{"compound": "LaCuO3", "space_group": "R-3c", "method": "r²SCAN", "intermediate-to-maximum principal plasma frequency ratio": 0.98, "solar absorption efficiency of a flat surface [%]": 49, "visible light transmittance of a film 10 nm thick [%]": 65, "plasmonic FOM (−Re ε/Im ε) at 633 nm": 0.59, "reflectivity R(λ = 633 nm) [%]": 48, "reflectivity difference ΔR between polarisations at λ = 633 nm [points]": 3}
{"compound": "K2HfTe2Cl", "space_group": "#164", "method": "r2SCAN+rVV10", "intermediate-to-maximum principal plasma frequency ratio": 1, "solar absorption efficiency of a flat surface [%]": 73, "visible light transmittance of a film 200 nm thick [%]": 5, "plasmonic FOM (−Re ε/Im ε) at 555 nm": 0.00, "reflectivity R(λ = 555 nm) [%]": 21, "reflectivity difference ΔR between polarisations at λ = 555 nm [points]": 2}
{"compound": "Mg2Cu3Zn", "space_group": "#194", "method": "r²SCAN", "intermediate-to-maximum principal plasma frequency ratio": 1, "solar absorption efficiency of a flat surface [%]": 22, "visible light transmittance of a film 10 nm thick [%]": 28, "plasmonic FOM (−Re ε/Im ε) at 800 nm": 1.35, "reflectivity R(λ = 800 nm) [%]": 80, "reflectivity difference ΔR between polarisations at λ = 800 nm [points]": 10}
{"compound": "Tl3TaS2", "space_group": "#187", "method": "r2SCAN+rVV10", "intermediate-to-maximum principal plasma frequency ratio": 1, "solar absorption efficiency of a flat surface [%]": 36, "visible light transmittance of a film 10 nm thick [%]": 42, "plasmonic FOM (−Re ε/Im ε) at 633 nm": 0.73, "reflectivity R(λ = 633 nm) [%]": 66, "reflectivity difference ΔR between polarisations at λ = 633 nm [points]": 12}
{"compound": "ordered Zr0.5Ti0.5N", "space_group": "#166", "method": "r2SCAN+rVV10", "intermediate-to-maximum principal plasma frequency ratio": 0.96, "solar absorption efficiency of a flat surface [%]": 20, "visible light transmittance of a film 10 nm thick [%]": 67, "plasmonic FOM (−Re ε/Im ε) at 1550 nm": 4.64, "reflectivity R(λ = 1550 nm) [%]": 96, "reflectivity difference ΔR between polarisations at λ = 1550 nm [points]": 1}
{"compound": "ZrTe2Se", "space_group": "#11", "method": "r2SCAN+D4", "remark": "only rough, in a semimetal", "intermediate-to-maximum principal plasma frequency ratio": 0.69}
{"compound": "GeSb4Te4", "space_group": "P-3m1", "method": "r2SCAN+D4", "remark": "only rough, in a semimetal", "intermediate-to-maximum principal plasma frequency ratio": 1}
{"compound": "Tl3TaSe2", "space_group": "R3m", "method": "r2SCAN+rVV10", "intermediate-to-maximum principal plasma frequency ratio": 1, "solar absorption efficiency of a flat surface [%]": 36, "visible light transmittance of a film 10 nm thick [%]": 47, "plasmonic FOM (−Re ε/Im ε) at 633 nm": 0.61, "reflectivity R(λ = 633 nm) [%]": 54, "reflectivity difference ΔR between polarisations at λ = 633 nm [points]": 41}
{"compound": "MgPtGe", "space_group": "#216", "method": "r²SCAN", "intermediate-to-maximum principal plasma frequency ratio": 1, "solar absorption efficiency of a flat surface [%]": 25, "visible light transmittance of a film 10 nm thick [%]": 58, "plasmonic FOM (−Re ε/Im ε) at 633 nm": 2.56, "reflectivity R(λ = 633 nm) [%]": 83, "reflectivity difference ΔR between polarisations at λ = 633 nm [points]": 0}
{"compound": "ScAg3In2", "space_group": "#194", "method": "r²SCAN", "intermediate-to-maximum principal plasma frequency ratio": 0.88, "solar absorption efficiency of a flat surface [%]": 36, "visible light transmittance of a film 10 nm thick [%]": 26, "plasmonic FOM (−Re ε/Im ε) at 633 nm": 0.27, "reflectivity R(λ = 633 nm) [%]": 58, "reflectivity difference ΔR between polarisations at λ = 633 nm [points]": 15}
{"compound": "LiGa2", "space_group": "#180", "method": "r²SCAN", "intermediate-to-maximum principal plasma frequency ratio": 0.83, "solar absorption efficiency of a flat surface [%]": 22, "visible light transmittance of a film 10 nm thick [%]": 10, "plasmonic FOM (−Re ε/Im ε) at 300 nm": 2.12, "reflectivity R(λ = 300 nm) [%]": 79, "reflectivity difference ΔR between polarisations at λ = 300 nm [points]": 3}
{"compound": "B2 VTc", "method": "r²SCAN", "intermediate-to-maximum principal plasma frequency ratio": 1, "solar absorption efficiency of a flat surface [%]": 36, "visible light transmittance of a film 10 nm thick [%]": 12, "plasmonic FOM (−Re ε/Im ε) at 633 nm": 0.00, "reflectivity R(λ = 633 nm) [%]": 56, "reflectivity difference ΔR between polarisations at λ = 633 nm [points]": 0}
{"compound": "Ca2MgPd2", "space_group": "Immm", "method": "r²SCAN", "intermediate-to-maximum principal plasma frequency ratio": 0.95, "solar absorption efficiency of a flat surface [%]": 35, "visible light transmittance of a film 10 nm thick [%]": 47, "plasmonic FOM (−Re ε/Im ε) at 633 nm": 0.86, "reflectivity R(λ = 633 nm) [%]": 65, "reflectivity difference ΔR between polarisations at λ = 633 nm [points]": 21}
{"compound": "Hf3C2Cl2", "space_group": "R-3m", "method": "r²SCAN", "intermediate-to-maximum principal plasma frequency ratio": 1, "solar absorption efficiency of a flat surface [%]": 54, "visible light transmittance of a film 200 nm thick [%]": 0.00, "plasmonic FOM (−Re ε/Im ε) at 555 nm": 0.00, "reflectivity R(λ = 555 nm) [%]": 32, "reflectivity difference ΔR between polarisations at λ = 555 nm [points]": 21}
{"compound": "YZr4N4", "space_group": "I4/m", "method": "r2SCAN+rVV10", "intermediate-to-maximum principal plasma frequency ratio": 0.77, "solar absorption efficiency of a flat surface [%]": 37, "visible light transmittance of a film 10 nm thick [%]": 29, "plasmonic FOM (−Re ε/Im ε) at 1550 nm": 0.37, "reflectivity R(λ = 1550 nm) [%]": 74, "reflectivity difference ΔR between polarisations at λ = 1550 nm [points]": 2}
{"compound": "TaSe2", "space_group": "#166", "method": "r²SCAN", "intermediate-to-maximum principal plasma frequency ratio": 1, "solar absorption efficiency of a flat surface [%]": 55, "visible light transmittance of a film 10 nm thick [%]": 73, "plasmonic FOM (−Re ε/Im ε) at 633 nm": 0.12, "reflectivity R(λ = 633 nm) [%]": 47, "reflectivity difference ΔR between polarisations at λ = 633 nm [points]": 36}
{"compound": "Cu37Ga9Si6", "space_group": "#143", "method": "r²SCAN", "intermediate-to-maximum principal plasma frequency ratio": 1, "solar absorption efficiency of a flat surface [%]": 32, "visible light transmittance of a film 10 nm thick [%]": 23, "plasmonic FOM (−Re ε/Im ε) at 633 nm": 0.48, "reflectivity R(λ = 633 nm) [%]": 65, "reflectivity difference ΔR between polarisations at λ = 633 nm [points]": 8}
{"compound": "GaHf3N2", "space_group": "#194", "method": "r2SCAN+rVV10", "intermediate-to-maximum principal plasma frequency ratio": 1, "solar absorption efficiency of a flat surface [%]": 40, "visible light transmittance of a film 10 nm thick [%]": 17, "plasmonic FOM (−Re ε/Im ε) at 633 nm": 0.10, "reflectivity R(λ = 633 nm) [%]": 60, "reflectivity difference ΔR between polarisations at λ = 633 nm [points]": 4}
{"compound": "Na2Zn9Al8", "space_group": "#166", "method": "r²SCAN", "intermediate-to-maximum principal plasma frequency ratio": 0.79, "solar absorption efficiency of a flat surface [%]": 21, "visible light transmittance of a film 10 nm thick [%]": 10, "plasmonic FOM (−Re ε/Im ε) at 633 nm": 0.93, "reflectivity R(λ = 633 nm) [%]": 80, "reflectivity difference ΔR between polarisations at λ = 633 nm [points]": 5}
{"compound": "TaAs4", "space_group": "#15", "method": "r2SCAN+rVV10", "intermediate-to-maximum principal plasma frequency ratio": 0.96, "solar absorption efficiency of a flat surface [%]": 51, "visible light transmittance of a film 10 nm thick [%]": 26, "plasmonic FOM (−Re ε/Im ε) at 633 nm": 0.00, "reflectivity R(λ = 633 nm) [%]": 47, "reflectivity difference ΔR between polarisations at λ = 633 nm [points]": 4}
{"compound": "La3AuIn2", "space_group": "P-3m1", "method": "r²SCAN", "intermediate-to-maximum principal plasma frequency ratio": 1, "solar absorption efficiency of a flat surface [%]": 41, "visible light transmittance of a film 10 nm thick [%]": 23, "plasmonic FOM (−Re ε/Im ε) at 633 nm": 0.07, "reflectivity R(λ = 633 nm) [%]": 54, "reflectivity difference ΔR between polarisations at λ = 633 nm [points]": 2}
{"compound": "FeCo2Si6", "space_group": "P-3m1", "method": "r²SCAN", "intermediate-to-maximum principal plasma frequency ratio": 0.85, "solar absorption efficiency of a flat surface [%]": 39, "visible light transmittance of a film 10 nm thick [%]": 60, "plasmonic FOM (−Re ε/Im ε) at 555 nm": 0.00, "reflectivity R(λ = 555 nm) [%]": 27, "reflectivity difference ΔR between polarisations at λ = 555 nm [points]": 1}
{"compound": "ZnAl", "space_group": "#109", "method": "r²SCAN", "intermediate-to-maximum principal plasma frequency ratio": 1, "solar absorption efficiency of a flat surface [%]": 20, "visible light transmittance of a film 10 nm thick [%]": 7, "plasmonic FOM (−Re ε/Im ε) at 633 nm": 0.33, "reflectivity R(λ = 633 nm) [%]": 71, "reflectivity difference ΔR between polarisations at λ = 633 nm [points]": 13}
{"compound": "SbTe", "space_group": "#164", "method": "r2SCAN+rVV10", "remark": "only rough, in a semimetal", "intermediate-to-maximum principal plasma frequency ratio": 1}
{"compound": "K2In2BiAs", "space_group": "#99", "method": "r2SCAN+rVV10", "intermediate-to-maximum principal plasma frequency ratio": 1, "solar absorption efficiency of a flat surface [%]": 56, "visible light transmittance of a film 10 nm thick [%]": 38, "plasmonic FOM (−Re ε/Im ε) at 1550 nm": 0.56, "reflectivity R(λ = 1550 nm) [%]": 56, "reflectivity difference ΔR between polarisations at λ = 1550 nm [points]": 47}
{"compound": "LiPtTe2", "space_group": "#164", "method": "r2SCAN+rVV10", "intermediate-to-maximum principal plasma frequency ratio": 0.81, "solar absorption efficiency of a flat surface [%]": 41, "visible light transmittance of a film 10 nm thick [%]": 29, "plasmonic FOM (−Re ε/Im ε) at 633 nm": 0.00, "reflectivity R(λ = 633 nm) [%]": 49, "reflectivity difference ΔR between polarisations at λ = 633 nm [points]": 12}
{"compound": "Na3IrB", "space_group": "#129", "method": "r²SCAN", "intermediate-to-maximum principal plasma frequency ratio": 1, "solar absorption efficiency of a flat surface [%]": 31, "visible light transmittance of a film 10 nm thick [%]": 72, "plasmonic FOM (−Re ε/Im ε) at 633 nm": 1.80, "reflectivity R(λ = 633 nm) [%]": 68, "reflectivity difference ΔR between polarisations at λ = 633 nm [points]": 33}
{"compound": "Mg2SiB2", "space_group": "#187", "method": "r²SCAN", "intermediate-to-maximum principal plasma frequency ratio": 1, "solar absorption efficiency of a flat surface [%]": 31, "visible light transmittance of a film 10 nm thick [%]": 38, "plasmonic FOM (−Re ε/Im ε) at 633 nm": 1.60, "reflectivity R(λ = 633 nm) [%]": 74, "reflectivity difference ΔR between polarisations at λ = 633 nm [points]": 32}
{"compound": "DyThNi4", "space_group": "Pmmm", "method": "r²SCAN", "intermediate-to-maximum principal plasma frequency ratio": 0.94, "solar absorption efficiency of a flat surface [%]": 40, "visible light transmittance of a film 10 nm thick [%]": 18, "plasmonic FOM (−Re ε/Im ε) at 633 nm": 0.02, "reflectivity R(λ = 633 nm) [%]": 59, "reflectivity difference ΔR between polarisations at λ = 633 nm [points]": 1}
{"compound": "MnHg2In4Sn2", "space_group": "#12", "method": "r²SCAN", "intermediate-to-maximum principal plasma frequency ratio": 0.85, "solar absorption efficiency of a flat surface [%]": 24, "visible light transmittance of a film 10 nm thick [%]": 17, "plasmonic FOM (−Re ε/Im ε) at 633 nm": 0.92, "reflectivity R(λ = 633 nm) [%]": 76, "reflectivity difference ΔR between polarisations at λ = 633 nm [points]": 13}
{"compound": "LiNiGa2", "space_group": "Fm-3m", "method": "r2SCAN+rVV10", "intermediate-to-maximum principal plasma frequency ratio": 1, "solar absorption efficiency of a flat surface [%]": 36, "visible light transmittance of a film 10 nm thick [%]": 25, "plasmonic FOM (−Re ε/Im ε) at 633 nm": 0.00, "reflectivity R(λ = 633 nm) [%]": 37, "reflectivity difference ΔR between polarisations at λ = 633 nm [points]": 0}
{"compound": "LaNb2O6", "space_group": "#62", "method": "r²SCAN", "remark": "only rough, in a semimetal", "intermediate-to-maximum principal plasma frequency ratio": 0.24}